Compound	Symmetry	System	Functional	Remark	Result	experimental value
monoclinic YSbSe3	P2_1/m, No. 11	-	r2SCAN+D4	-	formation energy -1.21 eV per atom	-
monoclinic Ti3Nb2C4 (titanium niobium carbide)	C2/m, No. 12	-	r2SCAN	-	shear modulus 149 GPa; Young's modulus 365 GPa	-
orthorhombic InAlN2 (indium aluminum nitride)	Pmc2_1, No. 26	-	r2SCAN+rVV10	-	flatness of the equilibrium shape 1.029; mean surface energy of the equilibrium shape 2.19 J/m²; formation energy of a 5 nm particle -0.650 eV per atom	-
tetragonal ZrMo2Al4 intermetallic	I4/mmm, No. 139	(001) slab	r2SCAN	-	surface energy 2.16 J/m²	-
BaW2O6	C2/m	-	r2SCAN+U	-	density 7.08 g/cm³; energy above competing phases 68 meV/atom	-
CsFeCl4	Pnma	-	r2SCAN+U+rVV10	-	density 2.90 g/cm³; energy above competing phases 9 meV/atom	density 2.74 g/cm³ (BaSO4 type, single crystal)
trigonal TiNbFe4 intermetallic	P-3m1, No. 164	-	r2SCAN	-	density 7.45 g/cm³; energy above competing phases 9 meV/atom; cohesive energy 5.08 eV/atom; states at Fermi level 0.76 per eV per atom	-
monoclinic RbZnBr3 (rubidium zinc bromide)	P2_1, No. 4	-	DD-RSH-CAM with spin-orbit coupling	-	theoretical excess of the least direct gap over the band gap by DD-RSH-CAM 0.00 eV	-
monoclinic Rh2InTe (rhodium indium telluride)	P2_1/c, No. 14	(010) slab	r2SCAN	-	surface energy 0.99 J/m²	-
hexagonal RbAg3Al2 intermetallic	P6/mmm, No. 191	-	r2SCAN	-	density 5.85 g/cm³; energy above competing phases 127 meV/atom; cohesive energy 2.73 eV/atom; states at Fermi level 0.34 per eV per atom	-
Ti3AlC2	P63/mmc	-	PBEsol	-	density 4.33 g/cm³; energy above competing phases -9 meV/atom; states at Fermi level 0.30 per eV per atom	density 4.2 g/cm³ (312 MAX phase)
orthorhombic NaSn3As3 (sodium tin arsenide)	Pmc2_1, No. 26	(010) slab	RPBE	relaxed again to a volume 12% larger than its try's	adsorption energy of H by RPBE 0.76 eV	-